DFT results

When K5RbO3 (C2/m) is calculated with r2SCAN+rVV10, the m_e*[010] is 0.39 m₀, the m_e* at 11° from [10−1] is 0.40 m₀ and the m_e* at 2° from [101] is 0.50 m₀. When C16H20O2S (P-1) is calculated with r2SCAN+rVV10, the m_e* at 14° from [1−10] is 3.5 m₀, the m_e* at 19° from [110] is 5.0 m₀ and the electron effective mass at 5° from the c axis is 19 m₀. We ran r2SCAN+rVV10 on Ba2MnHfSe5 (Cmc21) and found that its m_e* along a is 0.22 m₀, its electron effective mass along c is 0.96 m₀ and its m_e*[010] is 3.3 m₀. We ran r2SCAN+U on SnMnY2O6 (R3) and found that its electron eff. mass (ab plane) is 0.48 m₀ and its electron effective mass along c is 0.42 m₀. We ran r2SCAN+rVV10 on RhIrCl6 (C2) and found that its m_e* at 4° from [101] is 1.3 m₀, its m_e*[010] is 6.6 m₀ and its m_e* at 3° from [10−1] is 19 m₀. We ran r2SCAN+rVV10 on Ag2DyTbTe4 (Cmm2) and found that its electron effective mass along c is 0.32 m₀, its m_e* along a is 0.60 m₀ and its m_e*[010] is 0.83 m₀. We ran r2SCAN+rVV10 on C18H14O4S3 (P21) and found that its m_e*[010] is 5.4 m₀ and its m_e* at 9° from a is 27 m₀. When Y3NbO7 (P-1) is calculated with r2SCAN meta-GGA, the electron effective mass at 4° from the c axis is 1.0 m₀ and the electron effective mass at 8° from the normal to the ac plane is 2.5 m₀.